Computed values

B18Na3Ti8 (P-6m2) by r2SCAN+rVV10 -> formation energy per atom -0.90 eV per atom
Hf2O6Th (C2/m) by HSE06 -> formation energy per atom -3.72 eV per atom
Os2Al2Si (P4/nmm) by r2SCAN -> formation energy per atom -0.56 eV per atom
PbLa7GaAl7O24 (P1) by r2SCANh -> formation energy per atom -3.36 eV per atom
Cd(NH3)F2 (R3m) by r2SCAN+D4 -> formation energy per atom -1.25 eV per atom
2H-MoS2 (P63/mmc) by r2SCAN+rVV10 -> formation energy per atom -0.99 eV per atom; vs experiment: formation enthalpy = -276.01 kJ/mol (298 K)
B6Ba3Ca5N12Na2 (P2/m) by r2SCAN -> formation energy per atom -1.26 eV per atom
VO(PO4) (P4/n) by r2SCAN+rVV10 -> formation energy per atom -2.48 eV per atom; vs experiment: VO(PO4) (phase not stated): formation enthalpy = -1658.5 kJ/mol (298 K)
GeN8RaSi5 (Pmn21) by HSE06 -> formation energy per atom -1.07 eV per atom
lithium permanganate (LiMnO4) (Cmcm) by r2SCAN -> formation energy per atom -1.50 eV per atom
AgCu15PbS32Sn8Zn7 (P1) by r2SCANh -> formation energy per atom -0.57 eV per atom
CuZn2AlS4 (Pc) by HSE06 -> formation energy per atom -0.97 eV per atom
NbRuSi2 (Pnnm) by r2SCAN -> formation energy per atom -0.65 eV per atom
cubic perovskite rubidium copper trifluoride by r2SCAN -> formation energy per atom -2.35 eV per atom
Ca7Cu7F32KY (P2) by r2SCAN+U -> formation energy per atom -3.17 eV per atom
Ag2AlLiZr2 (P4/mmm) by r2SCAN -> formation energy per atom -0.23 eV per atom